## H-covered Si(100)-p(2×1) with all dimers doubly occupied (one H per dimer Si), F atom (bonded to Si of the surface) of adsorbed atomic F, areal coverage of 0.85 per square nanometer
r2SCAN+rVV10 results
remark: a bond of the surface opens
bond length F-Si (to the surface): 1.62 Å
height above the adsorbate-free surface's top heavy atom: 0.8 Å

## Ni in Fm-3m, under (001)[110] shear, all other stress components relaxed
GGA-PBEsol results
remark: not checked against measurements; in PBEsol an instability sets in before the peak
engineering shear strain at the peak stress: 21 %

## α-cristobalite SiO2(101) surface with 4.9 single silanol groups/nm², reaction O-H* + B(NMe2)3 → O-B(NMe2)2* + HNMe2 (first ligand exchange), simulation box cross-sectional area: 1.63 nm2
HSE06-D3(BJ)//r2SCAN+rVV10 results
remark: not checked against measurements
adsorption energy before reaction (negative if bound): -0.81 eV
reaction energy (from the separated reactants to the separated products): -0.55 eV
reaction energy (from the separated reactants to the separated products, at the best site found): -0.77 eV
reaction energy (from the separated reactants to the adsorbed products, before desorption): -0.69 eV
desorption energy of the gaseous product: 0.13 eV

## a-Si:H with 10 at.% H (H12Si108 model), reaction Si-Si + HCl → Si-Cl + H-Si of one molecule with one Si-Si bond, one typical bond, r = 2.41 Å, CN = 4 for the attacked Si and 4 for the leaving Si, all neighbors Si, leaving-atom angles to the bond 90°/107°/118°
r2SCAN on r2SCAN+rVV10 geometries results
remark: the same calculation in r2SCAN+rVV10 missed its lab check on reaction energies; a learned potential made the glass; some cells of the glass have a lower form
reaction energy (from the free gas and the empty glass, negative if favourable): -0.28 eV

## bare θ-TaN(0001), ending in Ta, C atom (in C4H12NSi; bonded to 3 H and Si, and to Ta of the surface) of reacted SiMe2(NMe2)2 (split into C4H12NSi (on Ta) and C2H6N (on Ta)), areal coverage of 1.12 per square nanometer
RPBE ΔSCF on r2SCAN+rVV10 geometries results
remark: not checked against measurements; the surface is metastable, as it has a lower form; other products may be lower
core-level C 1s binding-energy shift (relative to C bonded to 3 H and Si in gaseous SiMe2(NMe2)2, after adding the adsorbate-free surface's work function): -0.79 eV

## amorphous SiBCN with 8 at.% H (Si28B24N54C8H10 model), one Xe atom, lowest-energy interstitial site of one cell, centre 3.09 Å from the nearest pristine host atom, shortest contact with the host Xe···H 3.10 Å
rev-vdW-DF2 on r2SCAN+rVV10 geometries results
remark: not checked against measurements; the glass is a bond-switching model
solution energy (from the free gas, negative if bound): -0.54 eV

## bare α-Al2O3(0001), ordered monolayer of the thiol C18H38S (R-SH → RS* + H*, R = octadecyl, H* on a surface anion), 2.56 molecules per nm², 1 per cell
r2SCAN+rVV10 on rev-vdW-DF2 geometries results
remark: not checked against measurements
reaction energy per molecule (from the uncoated surface and the gas, negative if favourable): -2.92 eV

## inward diffusion of F at the Rh(110) surface, 1.6 F atoms/nm², from its most stable site up to 2.15 Å deep to that 2.15 to 4.3 Å deep
BEEF-vdW + harmonic transition-state theory on rescaled rev-vdW-DF2 geometries and vibrations results
remark: not checked against measurements; a host atom moved far off its site
log10 of the rate constant in s⁻¹ (200 °C): -1.2
log10 of the rate constant in s⁻¹ (300 °C): 1.2
log10 of the rate constant in s⁻¹ (400 °C): 2.8

## wurtzite ZnO alloyed with Li and Ga at 25% and 25% of the cation sites, respectively, unstressed, one Zn24Li12Ga12O48 SQS, uniform polarity inversion across the flat-layer hexagonal state
r²SCAN results
remark: not checked against measurements
switching barrier: 79.3 meV per formula unit
energy of the reversed state relative to the start, with the dopants left in place: 9.0 meV per formula unit
spontaneous polarization (half the charge switched along c): 84.3 μC/cm²

## Si on Hf's site near the interface of monoclinic HfO2(001) on amorphous SiO2, interface 1 + 3.9 Å into m-HfO2, 7 oxygen neighbours
TASK results
remark: one site in one model; includes a wider rearrangement of the stack; involves a charge at which the stack's own anions bond to each other; the same calculation in HSE06 missed its lab check
effective correlation energy U (charge +1): -0.13 eV

## Al2O3-on-GaN heterostructure with (0001) substrate orientation, O atom (bonded to 3 Al at 1.72 to 1.87 Å; 3.0 Å from the defect's centre; 2.9 Å into the amorphous Al2O3 from the interface at the Ga face (0001) of GaN) at interstitial H (charge -1; 4.2 Å into the amorphous Al2O3 from the interface at the Ga face (0001) of GaN) in a stack
PBEsol ΔSCF on HSE06 geometries results
remark: atoms' shifts narrowly missed their lab check; one small model of the interface; the glass has partly ordered
core-level O 1s binding-energy shift (relative to the same atom without the defect): -0.47 eV
initial-state part of the O 1s shift (relative to the same atom without the defect): -0.44 eV
final-state (screening) part of the O 1s shift (relative to the same atom without the defect): -0.03 eV

## a-InGaZnO4 obtained at a quenching rate of 3 K ps⁻¹, O atom (bonded to 2 Ga and 2 Zn; 3.84 Å from the defect) at interstitial H (charge -1; as a hydroxyl; nearest metals Ga at 2.3 Å, Zn at 2.4 Å, Zn at 2.5 Å, Zn at 2.6 Å and In at 2.6 Å)
LAK on r2SCAN geometries results
remark: such values missed their lab check; a learned potential made the glass; it may ionize in a larger cell; metals trap two of the electrons, and in HSE06 such forms are almost never as stable as charge +1
quadrupole coupling C_Q of ¹⁷O: 3.66 MHz

## InAlP2 in P-4m2, As substitutional on In
r²SCAN results
distance from the As atom to its nearest neighbour, P (charge +2): 2.37 Å
displacement of the As atom from the lattice site (charge +2): 0.01 Å
distance from the As atom to its nearest neighbour, P (charge +1): 2.46 Å
displacement of the As atom from the lattice site (charge +1): 0.01 Å
distance from the As atom to its nearest neighbour, P (charge 0): 2.52 Å
displacement of the As atom from the lattice site (charge 0): 0.02 Å

## fluorine-terminated m-ZrO2(-111) with a F surface density of 18.0 nm⁻², ligand transfer F* + SiCl4 → Cl* + SiFCl3, which hands Cl to a top Zr atom (originally bonded to 5 F and 3 O; already with 1 Cl in place of as many F), periodic surface cell, 1.33 nm² in area
r2SCAN+rVV10 results
remark: the starting surface has a lower form; the surface is metastable, as it has a lower form
Cl-Zr distance at the transition state (a bond that the reaction forms): 2.76 Å
Si-F distance at the transition state (a bond that the reaction forms): 1.86 Å
Si-Cl distance at the transition state (a bond that the reaction breaks): 2.23 Å
F-Zr distance at the transition state (a bond that the reaction breaks): 2.07 Å
lower bound on the transition state's imaginary frequency: 29 cm-1

## CH3 loss from Al(acac)(CH3)2* giving Al(acac)(CH3)* + CH3* on Cu(111), acac: acetylacetonate
harmonic transition-state theory on RPBE//rev-vdW-DF2 results
log10 of the backward rate constant in s⁻¹ (300 °C, per site at unit coverages): 5.3
log10 of the reaction probability per collision from the gas (300 °C): -19.5

## bare (100) face of TiN, Mo atom (bonded to O and 4 Cl, and to N of the surface) of intact adsorbed MoOCl4, areal coverage of 0.86 per square nanometer
r2SCAN ΔSCF on r2SCAN+rVV10 geometries results
remark: its lab check passed, but had no case like this; partly dissociated, with a bond stretched by over 18%; may be in another magnetic state; its calibration, in a metal, may not carry over; less sure for a transition metal in a compound
core-level Mo 3d5/2 binding energy (from the Fermi level, calibrated to one measured line): 228.55 eV

## bare monoclinic-phase HfO2 (001) substrate, C atom (in C3H7O; bonded to 3 H and C; one of 2 alike) of reacted iPrOH (split into C3H7O (on Hf) and H (on O)), areal coverage of 0.95 per square nanometer
r2SCAN ΔSCF on r2SCAN+rVV10 geometries results
remark: not checked against measurements; the surface is metastable, as it has a lower form; other products may be lower
core-level C 1s binding-energy shift (relative to C bonded to 3 H and C in gaseous iPrOH, a mean over 2 such atoms): -0.62 eV
initial-state part of the C 1s shift (relative to C bonded to 3 H and C in gaseous iPrOH, a mean over 2 such atoms): 0.54 eV
final-state (screening) part of the C 1s shift (relative to C bonded to 3 H and C in gaseous iPrOH, a mean over 2 such atoms): -1.16 eV

## CH2CN* on Al-terminated NiAl(100)
RPBE//rev-vdW-DF2 results
remark: the same calculation in rev-vdW-DF2 missed its lab check
formation energy (against CH4(g), NH3(g) and H2(g)): 2.15 eV

## non-crystalline In-Zn oxide of metal composition In:Zn = 1:5, O atom (bonded to 1 In and 3 Zn; 2.85 Å from the defect) at an O vacancy (charge 0; the missing O was bonded to 4 Zn; nearest metals Zn at 1.7 Å, Zn at 1.8 Å, Zn at 1.9 Å, Zn at 2.1 Å and Zn at 3.2 Å)
r²SCAN results
remark: such values missed their lab check; a learned potential made the glass; it may ionize in a larger cell
quadrupole coupling C_Q of ¹⁷O: -2.07 MHz
field-gradient asymmetry η: 0.57

## GaAs in F-43m, interstitial Li at the antiphase boundary on (110), after sliding sideways from the ideal structure, charge +1, relative to its lowest site in the bulk
r2SCAN (VASP) results
remark: not checked against measurements
site energy (7.1 Å from the fault's middle, beside 4 As): 0.007 eV
site energy (9.0 Å from the fault's middle, beside 4 Ga and 6 As): 0.129 eV

## N ingress at the Si-terminated (111) face of NiSi2, adsorbed nitrogen at 5.9 atoms per nm² (3 per cell), only the most loosely bound atom leaving the adlayer, from its most favorable surface site to its most favorable site at most 2.58 Å below the surface
RPBE on rescaled rev-vdW-DF2 geometries results
remark: not checked against measurements; the layer reconstructs the surface, and other reconstructions may be lower; a whole plane shifted sideways, so it may depend on the slab's size; the saddle leads to a state with a displaced host atom
overall barrier (without zero-point energy): 1.41 eV

## the reaction MoOF4* → MoF4* + O* on Mo(110) precovered with 10.7 F per nm², 1.12 nm² cell
r2SCAN+rVV10//rev-vdW-DF2 results
remark: the same calculation in rev-vdW-DF2 missed its lab check on clean surfaces' barriers; the layer rearranges into a higher form than its reference, and a lower one may exist; an adsorbed state may be short-lived; the layer has a lower arrangement that the search missed; the barrier may be far too high, as the top wasn't joined to the reactant; no saddle, as the path falls straight to the products
energy of the proposed path's top above the adsorbed reactant: 0.27 eV

## beta-Ga2O3 in C2/m, F on O's site next to Ti on Ga's site, charge +1, spin 1/2, on the O site with 3 Ga at a mean 1.91 Å and the Ga site with 6 O at a mean 2.00 Å, about C1 symmetry, nucleus: O with 2 Ga at 1.83 to 1.93 Å and 1 Ti at 1.99 Å, 1.99 Å from the atom with the most spin
r2SCAN on HSE06 geometries results
quadrupole coupling eQVzz/h of ¹⁷O: -3.75 MHz
net spin on the atom (in its Voronoi cell): 0.020 electrons

## anatase TiO2(101) covered with 10.3 F per nm², reaction Ti* + 4 F* + HNMe2(g) → Ti vacancy + TiF3(NMe2)(g) + HF(g) at a top Ti atom (originally bonded to 4 O and 2 F), periodic surface cell, 1.16 nm² in area
ωB97M-V//r2SCAN+rVV10 results
remark: r2SCAN+rVV10 missed its lab check on which materials etch
overall reaction energy per atom removed: 4.39 eV